Calculated properties

* surface reaction CCCHCHCO_ads → CCHCHCC_ads + O_ads on single-crystal Rh(100): RPBE//rev-vdW-DF2 (remark: not checked against measurements) reaction energy with each species adsorbed separately 0.42 eV
* decomposition of adsorbed SiH₂F to adsorbed SiH₂ and adsorbed F on silicon-terminated HfSi(210) (indexed with b < c < a): r²SCAN+rVV10//rev-vdW-DF2 (remark: not checked against measurements) reaction energy with each species adsorbed separately -0.33 eV
* reaction Cu(dmap)* + H* → Cu* + Hdmap* on Al/Cu-terminated η2-CuAl(001) (axes b < c < a), Hdmap: 1-dimethylamino-2-propanol, dmap: 1-dimethylamino-2-propoxide: rev-vdW-DF2 (remark: this method puts whole depositions too far uphill) reaction energy with each species adsorbed separately 1.10 eV
* CH₃OH* → CH₃O* + H* on Ru(0001) precovered with 9.8 CO/nm², in-plane cell area 1.02 nm²: optB88-vdW//rev-vdW-DF2 (remark: not checked against measurements) reaction energy with each species adsorbed separately -0.38 eV
* Al(CH₃)F* fragmentation step giving AlF* + CH₃* on an Pt(111) slab: RPBE//rev-vdW-DF2 (remark: this method puts whole depositions too far uphill; a bond is so stretched that an adsorbate may be little more than its pieces) reaction energy with each species adsorbed separately -0.40 eV
* reaction Al(C2H5)(Cp)* → Al(C2H5)* + (Cp)* on Al/Cu-terminated θ-CuAl2(101): rev-vdW-DF2 (remark: this method puts whole depositions too far uphill) reaction energy with each species adsorbed separately -0.09 eV
* surface reaction Ni(CH₂CHCH₂)(ads) + O(ads) → Ni(CH₂CHCH)(ads) + OH(ads) on Ni(111): optB88-vdW//rev-vdW-DF2 (remark: this method puts whole depositions too far uphill) reaction energy with each species adsorbed separately 0.32 eV
* reaction Al(CH₃)ClI* → AlClI* + CH₃* on Al-terminated D0₂₃-ZrAl₃(110): r²SCAN+rVV10//rev-vdW-DF2 (remark: this method puts whole depositions too far uphill) reaction energy with each species adsorbed separately 0.26 eV
* N₂O* → NO* + N* on Ir(111) precovered with 2.9 PF₃/nm², in-plane cell area 1.03 nm²: r²SCAN+rVV10//rev-vdW-DF2 (remark: not checked against measurements) reaction energy with each species adsorbed separately -1.20 eV
* surface step SiF₄* → SiF₃* + F* on the Si-terminated (011) facet of MnP-structured RhSi (axis convention b < a < c) at 15.2 Si/nm² precoverage, in-plane cell area 1.58 nm²: r²SCAN+rVV10//rev-vdW-DF2 (remark: not checked against measurements) reaction energy with each species adsorbed separately -0.75 eV
* CHOH(a) → CH(a) + OH(a), HfN(100), Hf/N termination: optB88-vdW//rev-vdW-DF2 (remark: not checked against measurements) reaction energy with each species adsorbed separately -1.50 eV
* splitting of surface-bound SiHCH₂CHCH₂ into surface-bound SiCH₂CHCH₂ and one hydrogen adatom on the nickel/silicon-terminated (010) face of NiSi (b the shortest axis, c the longest): r²SCAN+rVV10//rev-vdW-DF2 (remark: not checked against measurements) reaction energy with each species adsorbed separately -0.06 eV
* Ge(111):H, reaction GeCl4(g) + H* → GeCl3* + HCl(g) (exchange with a surface group; the two bonds swap partners) at a surface Ge atom, A = 1.25 nm² per surface cell: RPBE//r²SCAN+rVV10 (remark: not checked against measurements) energy change on going from the separated reactants to the separated products 0.07 eV
* reaction Ta((CH3)3CN)(N(CH3)2)3(NH2)* → Ta((CH3)3CN)(N(CH3)2)2(NH2)* + N(CH3)2* on N-terminated ε-TaN(10-11): optB88-vdW//rev-vdW-DF2 (remark: this method puts whole depositions too far uphill) reaction energy with each species adsorbed separately -2.05 eV
* dissociation of adsorbed SiCl₂OCH(CH₃)₂ into adsorbed SiClOCH(CH₃)₂ and Cl on Si/Ti-terminated C54 TiSi₂(131) (a < b < c setting): r²SCAN+rVV10//rev-vdW-DF2 (remark: not checked against measurements) reaction energy with each species adsorbed separately -1.06 eV
* surface reaction CH₃NC(CH₃)NCH₂(a) → CH₃NC(CH₃)N(a) + CH₂(a) on (Sc,Si)-terminated ScSi(010) in the c < a < b axis convention: r²SCAN+rVV10//rev-vdW-DF2 (remark: not checked against measurements) reaction energy with each species adsorbed separately -0.09 eV
* bare GaN(10-10), etch step (*N)2(*NH)GaF → the surface without it + GaF(g) (GaF leaving; once the site has reacted with 1 HF), 0.99 nm² cell: r²SCAN+rVV10 (remark: not checked against measurements) ΔEr (final state: separated products) 6.49 eV, desorption energy of the gas-phase product 2.90 eV
* CH₃CH₂CCH(a) → CH₃CH₂CC(a) + H(a) on CoSi₂(110)-Co/Si: rev-vdW-DF2 (remark: not checked against measurements) reaction energy with each species adsorbed separately 0.93 eV
* reaction Ni(Cp)* → Ni(cyclo[CCHCHCHCH])* + H* on Si-terminated NiSi2(111) precovered with 15.6 Ni per nm², in-plane cell area 1.15 nm²: optB88-vdW//rev-vdW-DF2 (remark: this method puts whole depositions too far uphill) reaction energy with each species adsorbed separately 0.87 eV
* the reaction CH3CH2I* → CH2CH2I* + H* on Mo(110) precovered with 5.3 Br per nm², 1.12 nm² cell: r²SCAN+rVV10//rev-vdW-DF2 (remark: not checked against measurements; the layer rearranges into a higher form than its reference, and a lower one may exist; an adsorbed state may be short-lived) reaction energy with each species adsorbed separately 0.12 eV
* H loss from adsorbed SiH₃CH₃ to give SiH₂CH₃* and H* on the Co/Si termination of CoSi(100) after preadsorption of 3.4 CO/nm², in-plane cell area 1.17 nm²: RPBE//rev-vdW-DF2 (remark: not checked against measurements) reaction energy with each species adsorbed separately -0.10 eV
* α-cristobalite SiO₂(101) at a single-silanol coverage of 4.9 groups/nm², etch step (*O)SiF2(CH3) + HF(g) + NH3(g) → *OH + NH3(g) + SiF3(CH3)(g) (HF breaking the last Si-O back bond, with NH3 as the proton's relay), simulation cell of 1.63 nm²: r²SCAN+rVV10 (remark: not checked against measurements) ΣE(isolated products) − ΣE(isolated reactants) 0.01 eV, ΔE_rxn (separated reactants → separated products, best site found) -0.08 eV, ΔE (separated reactants → adsorbed products) -1.23 eV, energy change on desorption of both gaseous product molecules 1.24 eV
* the reaction SiF2I* → SiF2* + I* on Si-terminated Mo5Si3(110): r²SCAN+rVV10//rev-vdW-DF2 (remark: not checked against measurements) reaction energy with each species adsorbed separately -1.06 eV
* reaction Al(acac)Cl* → Al(acac)* + Cl* on Al-terminated Ni2Al3(10-11), acac: acetylacetonate: RPBE//rev-vdW-DF2 (remark: this method puts whole depositions too far uphill) reaction energy with each species adsorbed separately 0.35 eV
* cyclo[C(CH₂)CCHCHCH]* + * → cyclo[C(CH)CCHCHCH]* + H* on Si-terminated ZrSi₂(021), Miller indices referred to axes with c < a < b: r²SCAN+rVV10//rev-vdW-DF2 (remark: not checked against measurements) reaction energy with each species adsorbed separately -0.30 eV
* reaction CH3* → CH2* + H* on Si-terminated tetragonal WSi2(112) precovered with 4.8 CH3 per nm², in-plane cell area 1.24 nm²: r²SCAN+rVV10//rev-vdW-DF2 (remark: not checked against measurements) reaction energy with each species adsorbed separately -0.49 eV
* pristine Co(0001) surface, reaction AlMe3 → AlMe2* + Me* (dissociative adsorption), A = 0.84 nm² per surface cell: rev-vdW-DF2//r²SCAN+rVV10 (remark: not checked against measurements) ΔE_rxn from the separated reactants to the product, at the most favourable site found -1.66 eV
* surface reaction CH₂CH₂I(ads) + O(ads) → CH₂ICH(ads) + OH(ads) on W(110): rev-vdW-DF2 (remark: not checked against measurements) reaction energy with each species adsorbed separately 1.03 eV
* BSG dielectric containing four boron atoms per 15 silicon atoms (represented by Si₃₀B₈O₇₂), reaction B-O + HCl → B-Cl + H-O of one molecule with one B-O bond, at one 1.37 Å bond between the attacked B (bonded to 3 O) and the leaving O (bonded to 1 B and 1 Si, bond angle 130°), selected for its low transition state: rev-vdW-DF2 on r²SCAN+rVV10 geometries (remark: the same calculation in r2SCAN+rVV10 missed its lab check on reaction energies; the glass is a bond-switching model; the attacked bond doesn't fully break) energy of reaction from the separated gas molecule and glass, negative when energetically favored 0.17 eV
* the reaction SiH2I2* → SiHI2* + H* on Si-terminated NbSi2(10-12) precovered with 5.2 I per nm², 1.53 nm² cell: r²SCAN+rVV10//rev-vdW-DF2 (remark: not checked against measurements; the surface itself rearranges) reaction energy with each species adsorbed separately -0.17 eV
* Langmuir–Hinshelwood step SiH₄* + Cl* → SiH₃* + HCl* on Cl-precovered (9.2 Cl per nm²), Si-terminated TaSi₂(101̄2), in-plane cell area 1.53 nm²: r²SCAN+rVV10//rev-vdW-DF2 (remark: not checked against measurements; the surface itself rearranges; an adsorbed state may be short-lived; the layer rearranges into a higher form than its reference, and a lower one may exist; the layer has a lower arrangement that the search missed; may include a further rebuilding of the surface; the layer is metastable) reaction energy with each species adsorbed separately 0.67 eV
* clean w-ZnO(101̄0), etch step *ZnCl + HCl(g) → *ZnCl-Cl + H (on 1 O), where Cl is shared with Zn (HCl splitting its H-Cl bond; once the site has reacted with 1 HCl), simulation cell of 1.34 nm²: r²SCAN+rVV10 (remark: not checked against measurements) product energy minus the sum of the isolated reactant energies -2.04 eV